Task: estimate the PW6B95-D3(BJ)//ωB97X-D3(BJ) result for the gas-phase protolysis WOCl4 + (CH3)3CNH2 → WO((CH3)3CNH)Cl3 + HCl (remark: the same calculation in ωB97M-V missed its lab check on transition metals' reaction enthalpies).
Answer: ΔHr(T = 298 K) -18.0 kJ mol⁻¹

Q: What does RPBE//PBE0-D3(BJ) give for the gas-phase reaction CF3C(O)CCOH → CF3C(O)CCO + H (remark: not checked against measurements)?
A: The ΔHr(T = 298 K) is 242.9 kJ mol⁻¹.